Simulation summary

Formula	Space group	Case	observed	Method	Remark	EA [eV]
(11-20) Cd2Mg2S3Te surface	R3m, no. 160	4.2 Å slab	-	r2SCAN	-	3.33
(11-20) SnCdO3 surface	R3c, no. 161	11.1 Å slab	-	r2SCAN	-	5.50
(11-20) Ag2KRbTe2 surface	P-3m1, no. 164	11.8 Å slab	-	HSE12s	-	2.79
Sn3S2Se4	-	neutral vacant Sn site (next to 1 S and 5 Se) in a sheet, 27-atom supercell	-	LAK	doubtful	4.76
Sc4GeO8	C2/m	(100) surface, 10.1 Å film	-	HSEsol	-	3.77
InGa3Se4	-	sheet	-	HISS	doubtful	3.72
(100) AuKSe surface	Cmcm, no. 63	9.7 Å slab	-	optPBE-vdW	-	2.92
(010) HgCd4S4Se surface	Imm2, no. 44	6.3 Å slab	-	HISS	-	3.86
(100) Ag2CaSiSe4 surface	I222, no. 23	14.1 Å slab	-	MS-PBEl	-	4.38
(11-20) Zn4BeS5 surface	R3m, no. 160	3.7 Å slab	-	PBEsol	-	3.12
AmOCl	P4/nmm	(100) surface, 3.9 Å film	-	HSEsol	doubtful	3.73
Rb2CdZn2S4	C2/m	(010) surface, 7.7 Å film	-	PBEsol	-	3.15
(100) InP surface	P42/mnm, no. 136	17.9 Å slab	InP (F-43m): electron affinity = 4.3 eV ((100) face, cleaned and annealed surface, UV photoemission)	PBEsol	-	4.29
MgCuP	P63mc	(11-20) surface, 5.9 Å film	-	r2SCAN	doubtful: the cells may differ in a second way, such as a distortion that only some of them made, so their differences needn't come from the stated change	3.31
CaOCl	C2/m, no. 12	nanosheet, 2 layers thick	-	HISS	-	2.95
(100) Rb2SiH5F surface	I4mm, no. 107	8.6 Å slab	-	PBEsol	-	1.76
K5AuCl4	C2/m	(010) surface, 8.9 Å film	-	HSE06	-	1.29
(100) AlInTe3 surface	P21/c, no. 14	12.4 Å slab	-	r2SCAN	-	4.46
PtSnHfS6	P312, no. 149	nanosheet, 2 layers thick	-	EV93	-	4.41
AlSe	P63mc, no. 186	nanosheet, 1-layer-thick film	-	HSE06@PBE	-	3.56
(010) ordered In0.5Al0.5N surface	Pna21, no. 33	10.0 Å slab	-	LDA	-	4.53
Ga4NP2Sb	P3m1	(11-20) surface, 9.5 Å film	-	r2SCAN	-	3.84
(11-20) CsBr3 surface	R-3m, no. 166	16.0 Å slab	-	PBEsol	-	4.30
(010) BeK2O2 surface	P21/c, no. 14	5.7 Å slab	-	HSE06	-	0.62
(100) Hg2SiS4 surface	I-42m, no. 121	8.7 Å slab	-	HSEsol	-	4.15
TiHf3S4Se4	Cm, no. 8	nanosheet, 1-layer-thick film	-	LDA	-	5.62
(110) perite BiPbO2Cl surface	-	5.1 Å slab	-	LDA	-	3.06
(100) SnCs2BrI3 surface	Immm, no. 71	11.5 Å slab	-	r2SCAN+D3(BJ)	-	3.15
In3NSb2	I-4m2	(100) surface, 6.3 Å film	-	r2SCAN+D3(BJ)-ATM	-	4.40
ordered In0.5Ga0.5Se	P3m1, no. 156	nanosheet, 2 layers thick	-	PBEsol+D3	-	4.67
(110) AlInSc2N4 surface	P4mm, no. 99	4.5 Å slab	-	r2SCAN	-	2.27
(001) BiIrO4 surface	P21/c, no. 14	3.7 Å slab	-	HSE06	-	4.38